DFT results

Sb2SeTe2, substitutional As on the Te site (As_Te) (6-fold site) in a sheet, As doping level: 12.5% | r2SCAN (remark: doubtful) | E_vac − EF: 5.50 eV
InGa2Al3P6 (P31m) | r2SCAN (remark: doubtful: it includes the strain energy of another functional's geometry) | ΔEf: -0.60 eV per atom